At the DFT (PBE) level, a (100)-oriented film of Hg$_{2}$Ca$_{3}$ (thickness: approx. 8 Å) shows an electron work function of 3.01 eV.
According to r2SCAN meta-GGA, a (010) slab of orthorhombic nickel monosilicide [Pmmn, orthorhombic] (slab thickness = 6.5 Å) has an electron work function of 4.91 eV. In experiments on NiSi (Pnma), the work function is 4.84 eV.
According to PBEsol+D3, a (010) slab of orthorhombic Zn$_{2}$CdMgO$_{4}$ [Amm2, orthorhombic] (slab thickness = 11.8 Å) has an electron work function of 5.43 eV.
At the DFT-LDA level, a (110)-oriented film of niobium (thickness of about 9 Å, with substitution of the outermost Nb by Au) shows an electron work function of 5.03 eV.
According to PBE+D3(BJ), an atomically thin sheet of I2 N2 Nb1 W1 [Cm] (number of layers: 1) (remark: doubtful: the cells may differ in a second way, such as a distortion that only some of them made, so their differences needn't come from the stated change) has an electron work function of 6.06 eV.
At the DFT (PBE) level, a (110) slab of cubic indium [Im$\bar{3}$m, cubic] (slab thickness = 10.7 Å) shows an electron work function of 3.74 eV. As measured, In (tetragonal, In type, I4/mmm) has a work function of 4.08 eV.
According to RPBE, a (111) slab of AuCu3-type Pb$_{3}$La (slab thickness = 11.5 Å) has an electron work function of 3.34 eV.
At the DFT (PBE) level, a (100) slab of monoclinic Al$_{5}$GaAs$_{6}$ [C2/m, monoclinic] (slab thickness = 6.7 Å) shows an electron work function of 4.53 eV.
At the PBE+D3(BJ) level, a freestanding sheet of 3R-niobium disulfide (5-layer slab) shows an electron work function of 6.10 eV.
According to r2SCAN meta-GGA, the (11-20) surface of GaAl3As4 [P-3m1] (3.7 Å film) has an electron work function of 5.75 eV.
According to revPBE, a (11$\bar{2}$0)-oriented film of LaSr (thickness of about 12 Å, with substitution of the outermost Sr by Na) has an electron work function of 1.84 eV.
At the DFT-LDA level, a freestanding sheet of monoclinic Hf$_{3}$S$_{2}$Se$_{2}$Te$_{2}$ [C2/m, monoclinic] (2-layer slab) shows an electron work function of 5.21 eV.